Simulation summary

Formula	Space group	System	Theory	Remark	Calculated band gap [eV]
CeTi2O5	Pmmn, #59	-	DFT-HSE06	-	1.91
Ba16HfSn7S32	P1, #1	-	r2SCAN+rVV10	-	2.49
Cu3NbTe2S2	Cmm2	-	DFT-HSE06	-	1.70
BaBeSiO4	Cm, #8	-	DFT-HSE06	-	6.32
TaRhSn	F-43m	-	DD-r2SCANH with spin-orbit coupling	-	1.36
V3Pd5	Pbam, #55	-	DFT-r2SCAN	-	0.00
TbOBr	P4/nmm, #129	-	DFT-HSE06	4f levels left out	5.74
Ag16Mg7HgO32	I-4	no spin	DFT-r2SCAN	-	0.59